We ran TM on Al2GaFe5 in P4/mmm and found that its DOS within ~0.4 eV of EF is 0.948 states/eV per atom, its spin polarisation of the electronic states near the Fermi level is -32.53 % and its largest local spin magnetic moment μ_spin is 2.188 Bohr magnetons.

We ran DFT (r2SCAN) on Al6CoGe2 in P-62m (P-62m ordering, 42% unlike pairs) and found that its DOS within ~0.4 eV of EF is 0.357 states/eV per atom.

We ran LAK on Pd7Ni2Sn2Sb in P-3m1 and found that its DOS within ~0.4 eV of EF is 0.481 states/eV per atom.

When TaNbCo4 in P-3m1 is calculated with DFT-LDA, the DOS within ~0.4 eV of EF is 1.577 states/eV per atom, the spin polarisation of the electronic states near the Fermi level is -5.37 % and the largest local spin magnetic moment μ_spin is 0.472 Bohr magnetons.